{"compound": "AlB3As4", "space_group": "R3m", "system": "(11-20)-oriented surface, thickness t = 8.7 Å", "method": "r2SCAN+SOC", "electron affinity [eV]": 4.55}